Computed values

Formula  Space group  System  Theory  Electron affinity [eV]
trigonal SrBeSbH  P3m1, trigonal  (11-20) surface, 8.4 Å thick  DFT-PBEsol  3.29
monoclinic NbSe2I2  C2/m, monoclinic  two-dimensional crystal, layer count 2  rev-vdW-DF2  4.35
rhombohedral rubidium calcium trichloride  R3c, rhombohedral  (11-20) surface, 15.1 Å thick  PBEsol+D3  1.84
tetragonal Rb2CdCl2Br2  I4/mmm, tetragonal  (0 0 1) surface, 8.4 Å thick  DFT-HSE06  2.48
monoclinic CsPdBr3  C2/c, monoclinic  (1 1 0) surface, 6.3 Å thick  DFT-PBEsol  3.94
MgCdZn2Se4  Cm  (010) surface, 6.2 Å film  DFT-r2SCAN  3.55
orthorhombic LiGdO2  Pnma, orthorhombic  (1 0 0) surface, 11.3 Å thick  DFT-HSE06  2.02
RbNa2Bi  Fm-3m  (110) surface, 8.5 Å film  HISS  3.01